Simulation summary

1. Zr4Pt2NiPd (space group Pm): LAK (remark: doubtful: it includes the strain energy of another functional's geometry) mixing enthalpy with respect to Pmn21 Zr2PtPd and Pmn21 Zr2PtNi 0.702 meV per atom